Computed values

We ran r2SCAN on ScZr3 in No. 194 and found that its rigidity modulus is 46 GPa and its elastic modulus is 118 GPa.

In the lab, AlSb (F-43m) shows a thermal conductivity of 0.6 W/(cm K) (298 K, lattice part). When cubic AlSb (temperature: 300) is calculated with HSE06, the phonon thermal conductivity along c at 300 K from Boltzmann transport calculations with the HSE06 hybrid functional is 60.57 W m⁻¹ K⁻¹.

We ran Boltzmann equation in the hybrid HSE06 on GeSc2Se in No. 166 (remark: without scattering by electrons; metallic, and in good metals electrons carry most of the heat; the lattice part leaves out scattering by electrons, so may be too high) and found that its charge-carrier thermal conductivity LσT at 300 K calculated with r²SCAN is 29.00 W m⁻¹ K⁻¹, its ratio of largest to smallest principal lattice thermal conductivity at 300 K from the phonon Boltzmann equation at the HSE06 level is 1.06, its lattice contribution to the thermal conductivity at 300 K, minimized over direction (Boltzmann equation, HSE06 hybrid functional) is 12.11 W m⁻¹ K⁻¹, its mean phonon thermal conductivity at 300 K from Boltzmann transport with the HSE06 hybrid functional is 12.61 W m⁻¹ K⁻¹ and its isotropically averaged κph for 20 nm grains at 300 K at the HSE06 level is 5.78 W m⁻¹ K⁻¹.

When pseudobrookite-type Al2O5Ti is calculated with HSE06, the electronic contribution to the dielectric constant is 3.63, the wavenumber of the lowest optical phonon at the Γ point is 162 cm⁻¹ and the highest optical phonon frequency for q → 0 including the nonanalytic term is 975 cm⁻¹.

When CaMg4Zn2 in No. 136 is calculated with isotropic Eliashberg theory in r²SCAN, the isotropic Migdal–Eliashberg critical temperature is 0.4 K.

When Mg2Si5N8 in Cc is calculated with Boltzmann equation in the hybrid HSE06, the off-diagonal share of the lattice thermal conductivity at 300 K in an HSE06 BTE calculation is 7.11 %, the ratio of largest to smallest principal lattice thermal conductivity at 300 K from the phonon Boltzmann equation at the HSE06 level is 1.75, the HSE06 lattice thermal conductivity along the least conductive direction at 300 K is 7.90 W m⁻¹ K⁻¹, the average fractional linewidth Γ/ω at T = 300 K from the HSE06 phonon BTE is 1.24 % and the mean phonon thermal conductivity at 300 K from Boltzmann transport with the HSE06 hybrid functional is 10.67 W m⁻¹ K⁻¹.

When AgFeMo2O8 in P2/c is calculated with r²SCAN+U, the rigidity modulus is 39 GPa and the elastic modulus is 105 GPa.

We ran r2SCAN on Co3Ga2Ta in No. 164 and found that its maximum local magnetic moment is 0.91 μB, its saturation magnetic polarisation Js is 0.32 T, its magnitude of the spin polarisation P at the Fermi energy is 47 % and its E(lowest non-FM order) − E(FM) is 49 meV per magnetic atom.